First-principles data

With r²SCAN+rVV10, we obtain for BeTe (P63mc) a ρ_calc of 5.07 g cm⁻³, an energy relative to competing phases of -459 meV atom⁻¹ and a cohesive energy of 3.65 eV per atom. In the lab, BeTe (F-43m) shows a density of 5.09 g/cm³ and a cohesive energy of 661 kJ/mol (heats of formation).